{"formula": "HfO2", "sg": "Pca21", "case": "interstitial O, net spin 0 μB at charge 0 and 1 μB at charge -1", "xc": "DD-r2SCAN", "remark": "a lower electronic state was found; one charge is never the lowest (negative U); such values missed their lab check", "vertical photoionization energy (electron release from charge -1) [eV]": 6.66, "vertical emission energy if radiative (hole capture at charge -1) [eV]": 0.21}